Computed values

crystal	symmetry	case	theory	remark	defect formation energy relative to the lowest-energy Cr site at the Mo-rich limit where a native defect becomes spontaneous [eV]	defect formation energy relative to the lowest-energy Cr site at the Si-rich limit where a native defect becomes spontaneous [eV]	defect formation energy relative to the lowest-energy Cr site, with chemical potentials halfway between their extremes [eV]
moly disilicide (MoSi2)	I4/mmm, No. 139	chromium replacing molybdenum	GGA-PBEsol	not checked against measurements	1.66	0.00	0.00